DFT results

We ran LAK with a full core hole on r2SCAN geometries on an O atom (neighbours Zn at 1.84 Å (which has 4 O), Ga at 1.88 Å (5 O), In at 2.14 Å (6 O); 2.32 Å from the defect) at an O vacancy (charge 0; the missing O was bonded to 1 In, 1 Ga and 2 Zn; nearest metals Ga at 1.6 Å, Zn at 1.9 Å, Zn at 2.5 Å, In at 2.5 Å and Ga at 3.5 Å) in amorphous InGaZnO$_{4}$ quenched at 3 K/ps (remark: such values missed their lab check; a learned potential made the glass) and found that its O K-edge XAS onset shift vs. the same atom in the defect-free structure is -0.80 eV and its O K-edge XANES centroid shift (same atom, with defect minus without) is -0.40 eV.